With HSE06 hybrid DFT, we obtain for CuSiPS in #160 an enthalpy of formation of -0.42 eV per atom. Calculations on MnNiS<sub>2</sub>O<sub>8</sub> in #164 with DFT (PBEsol) (remark: doubtful) yield a hole effective mass (harmonic mean over directions) of 3.507 m0. With DFT (PBEsol), we obtain for BiInSb2Te6 in C2 (Imm2 order with 42% unlike pairs) a calculated energy band gap of 0.00 eV. With HSE06 hybrid DFT, we obtain for Cu<sub>2</sub>MnSiSSe<sub>3</sub> in #8 (using the Cu<sub>2</sub>CdSiSSe<sub>3</sub> cell parameters) a highest spin moment of any atom of 4.500 Bohr magnetons. Calculations on PbCd3SeTe3 in Pmm2 with PET-OMat-S (machine-learned potential) yield a V/N of 37.5 Å^3/atom. Calculations on SrHgF4 in Cmcm with r2SCAN meta-GGA (remark: doubtful) yield a hole effective mass (harmonic mean over directions) of 1.659 m0. Calculations on Zr<sub>2</sub>PdCu intermetallic in #123 with DFT-LDA yield a mean density of states in a window of roughly ±0.2 eV centred on E<sub>F</sub> of 1.107 states/eV per atom and an average electron speed at the Fermi level of 3.212 10⁵ m/s. Calculations on the iron aluminum germanide Fe<sub>9</sub>Al<sub>2</sub>Ge in #164 with HISS yield a magnetic moment of 2.08 Bohr magnetons per atom. Calculations on La<sub>6</sub>TiNbBi<sub>10</sub> intermetallic in #162 (biaxially strained by +0.5% in the (0001) plane) with r2SCAN meta-GGA yield a lattice parameter a of 9.885 Å, a c of 6.419 Å, a calculated density of 9.367 g/cm^3, an average distance from each atom to its closest neighbor of 3.132 Å, a shortest Bi–X distance (X in the first shell) of 2.962 Å and a longest Bi–neighbour distance in the first coordination sphere of 3.638 Å. Calculations on Ir<sub>6</sub>LiAl<sub>5</sub> intermetallic in #65 with PET-MAD-S 1.6 (machine-learned potential) (remark: without LO-TO splitting) yield a top zone-centre optical mode of 487 cm^-1. With HSE12s, we obtain for HfTi<sub>2</sub>Zn<sub>2</sub>Al<sub>2</sub> intermetallic in #10 a mean density of states in a window of roughly ±0.4 eV centred on E<sub>F</sub> of 0.531 states/eV per atom. With MS-B86bl, we obtain for Nb3Ru5Ni4 in Pmmm (-1% biaxial strain in the (100) plane) a calculated energy band gap of 0.00 eV. With HSE06 hybrid DFT, we obtain for MgZr<sub>2</sub>Mo intermetallic in #123 (under uniaxial strain of +2.25% in the [001] direction) a calculated energy band gap of 0.00 eV. With DFT (PBEsol), we obtain for Ga6NP4As in P3m1 (at 5 GPa) a V/N of 18.1 Å^3/atom. Calculations on MnCoP in P-62m with SevenNet-l3i5 (machine-learned potential) (remark: without LO-TO splitting) yield a top zone-centre optical mode of 393 cm^-1. With DFT (PBEsol), we obtain for BeZnSeTe in #25 (biaxially strained by -1% in the (010) plane) a static ε<sub>r</sub> of 9.8.